Calculated properties

| Formula | Space group | Case | Theory | Remark | Result | lab value |
|---|---|---|---|---|---|---|
| FePSe | P21/c | +0.75% uniaxial strain along [001] | r2SCAN meta-GGA | doubtful: the gap is so narrow that the bands may be inverted | hole eff. mass (directional harmonic avg.) 1.068 mₑ | - |
| cubic hydrogen chloride | Fm-3m | at a pressure of 1.5 GPa | r2SCAN+rVV10 | - | crystal density 2.718 g/cm^3; mean nearest-neighbour distance 2.233 angstrom; min. NN distance for H 2.233 angstrom | HCl (cubic, Fm-3m) at ambient pressure: density 1.469 g/cm³ (107 K) |
| Al7P2As3Sb2 | R3m | - | PET-OMat-S (machine-learned potential) | - | compression modulus 63 GPa | - |
| TaRuCo2 | P4/mmm | +1.2% uniaxial strain along [100] | DFT-LDA | - | V/N 12 Å³/atom | - |
| Ba3MgTa2O9 | P-3m1 | at 9 GPa | HSE06 hybrid DFT | doubtful | hole eff. mass (directional harmonic avg.) 1.195 mₑ | - |
| C18H14O2Se2 | P-1 | +3% biaxial strain in the (001) plane | rVV10 | doubtful | hole eff. mass (directional harmonic avg.) 1.127 mₑ | - |
| trigonal Ba1 Pd2 Sb2 Zr1 | P-3m1 | under biaxial strain of +1.5% in the (0001) plane | r2SCAN meta-GGA | - | V/N 25 Å³/atom | - |
| triclinic C<sub>3</sub>H<sub>3</sub>N<sub>7</sub>O<sub>3</sub> | P-1 | under biaxial strain of -1.6% in the (100) plane | r2SCAN+D3(BJ) | - | electron effective mass m* 8.99 mₑ | - |
| cubic Fe1 Nd3 Sn1 | Pm-3m | - | PBEsol+SOC | doubtful | total magnetic moment per atom 1.9 μ_B/atom | - |
| trigonal Cr1 H6 K2 Li1 | P-3m1 | - | mTASK | - | largest local magnetic moment (spin contribution) 3.288 μB | - |
| CdMg3O4 | R-3m | - | HSE06 hybrid DFT | - | calculated E<sub>g</sub>^dir 3.957 eV | - |
| InMn2Rh3 | P4/mmm | +0.8% uniaxial strain along [001] | EV93 | - | electronic DOS in a window of about ±0.2 eV centered on the Fermi energy 0.642 states/eV per atom; spin polarization P close to the Fermi level 71.73 %; largest local magnetic moment (spin contribution) 3.536 μB | - |
| monoclinic ordered Zr<sub>0.25</sub>Ti<sub>0.75</sub>O<sub>2</sub> | Pm | uniaxially strained by -2.4% along [010] | PET-MAD-S 1.6 (machine-learned potential) | - | V/N 12 Å³/atom | - |
| monoclinic Au8 Bi2 Sb1 | C2/m | - | r2SCAN meta-GGA | - | ΔH<sub>f</sub> 0.1 eV atom⁻¹ | - |
| tetragonal Mn1 Pd5 Sb1 | P4/mmm | - | MACE-MPA-0 (machine-learned potential) | - | ΔH<sub>f</sub> -0.4 eV atom⁻¹ | - |
| trigonal Cd2 S3 Zn1 | P3m1 | - | DFT (PBEsol) | - | cell parameter a 3.999 angstrom; unit-cell edge length c 19.83 angstrom; crystal density 4.674 g/cm^3; mean nearest-neighbour distance 2.430 angstrom | - |
| orthorhombic aluminum vanadate | Cmcm | - | DFT (PBEsol) | - | compression modulus 113 GPa | - |
| triclinic C<sub>12</sub>H<sub>10</sub>Cl<sub>2</sub>ZnN<sub>2</sub>O<sub>4</sub> | P-1 | uniaxially strained by -1.5% along [100] | r2SCAN+D3(BJ) | - | energy difference ΔE with respect to the unstrained lattice 0.267 meV atom⁻¹; applied uniaxial stress (σ > 0 for tension) -0.545 GPa | - |
| triclinic Cd1 S2 Se4 Zn5 | P1 | - | DFT (PBEsol) | - | ΔH<sub>f</sub> -0.7 eV atom⁻¹ | - |
| orthorhombic Co2 Ni1 Ru3 | Amm2 | - | DFT (PBEsol) | - | ΔH<sub>f</sub> 0.1 eV atom⁻¹ | - |
| Ni2AuAgSn4 | P2/m | - | DFT (PBEsol) | without LO-TO splitting | highest phonon wavenumber at q = 0 (without LO–TO splitting) 232 cm⁻¹ | - |
| InAl2Sb3 | Imm2 | - | DFT (PBEsol) | - | electron effective mass m* 0.05 mₑ | - |
| monoclinic Hg1 Li2 S2 Sn1 Te2 | C2 | +3.6% shear deformation between [010] and [001] | DFT (PBEsol) | - | energy difference ΔE with respect to the unstrained lattice 2.041 meV atom⁻¹; tangential stress 0.675 GPa | - |
| cubic Laves phase CaPt<sub>2</sub> | - | - | r2SCAN meta-GGA | - | crystal density 12.72 g/cm^3; mean nearest-neighbour distance 2.864 angstrom; cell parameter a 7.660 angstrom; average Pt-site bond length (6 nearest neighbors) 2.708 angstrom | a = 7.614 Å (MgCu2 type) |